Calculated properties

zinc-blende GaSb in F$\bar{4}$3m by r2SCAN+rVV10 => net magnetic moment 0.00 μB per atom
rhombohedral CsGeI$_{3}$ by r2SCAN => net magnetic moment 0.00 μB per atom